We ran DD-PBE0 on O_i in a-In-Zn-O (In:Zn = 1:3) (at a site where it rests at charge 0 as a peroxide ion, with O bonded to Zn at 1.98 Å, In at 2.18 Å, and O bonded to Zn at 1.94 Å, Zn at 2.08 Å, In at 2.27 Å) (remark: a learned potential made the glass; not checked against measurements, and a related check on crystals missed; a single hole may be bound too weakly; one site in one model) and found that its E_CBM - E(2-/-) is 1.39 eV and its E(2-/-) - E_VBM is 1.39 eV.

When a substitutional fluorine impurity (F_O) in an amorphous oxide of In and Ga in the atomic ratio 2:1 (at an O site originally bonded to Ga at 1.84 Å, In at 2.11 Å, In at 2.20 Å) is calculated with HISS (remark: a learned potential made the glass; not checked against measurements; one site in one model), the E_CBM - E(-/+) is -0.68 eV.